## bixbyite In$_{2}$O$_{3}$, Cr$_{In}$ defect, charge +2, spin 1/2, on the In site with 6 O at a mean 2.19 Å, about C2 symmetry, nucleus: Cr with 6 O at 1.73 to 2.24 Å, part of the defect and with the most spin
PBEsol on HSE06 geometries results
remark: transition-metal guests' couplings missed their lab check; the orbital term is left out, and may be large
isotropic ⁵³Cr hyperfine coupling constant: 27.4 MHz
anisotropic hyperfine constant b of ⁵³Cr (A∥ = a + 2b): 24.4 MHz

## monoclinic O$_{2}$Zr, Cr$_{Zr}$ defect, charge +1, spin 1/2, about C1 symmetry, nucleus: Cr with 6 O at 1.62 to 2.28 Å, part of the defect and with the most spin
DD-PBE0 on HSE06 geometries results
remark: transition-metal guests' couplings missed their lab check; the orbital term is left out, and may be large
isotropic ⁵³Cr hyperfine coupling constant: 27.0 MHz
anisotropic hyperfine constant b of ⁵³Cr (A∥ = a + 2b): 27.3 MHz